Simulation summary

[r²SCAN+rVV10 shifted to the HSE06 gap] triclinic C13H10ClFO3S2 [P-1]: refractive index at long wavelengths = 1.88, electronic permittivity = 3.54, refractive index at 589 nm = 1.97, birefringence at long wavelengths = 0.476, birefringence at 589 nm = 0.583, Abbe number = 12